{"formula": "Sc5GeSeS4", "sg": "C2/m", "xc": "r2SCAN+SOC", "density of states within about 0.4 eV of the Fermi level [states/eV per atom]": 0.218}
{"formula": "Nb8Te3", "sg": "R-3m", "xc": "optPBE-vdW", "density of states within about 0.4 eV of the Fermi level [states/eV per atom]": 1.050}
{"formula": "Hf2NbTe6", "sg": "P-31m", "case": "P-31m order with 67% unlike pairs", "xc": "r2SCAN+D3(BJ)", "density of states within about 0.4 eV of the Fermi level [states/eV per atom]": 0.506}
{"formula": "Hf3ZrSe3Te5", "sg": "P3m1", "case": "3 GPa", "xc": "N12-SX", "density of states within about 0.4 eV of the Fermi level [states/eV per atom]": 0.155}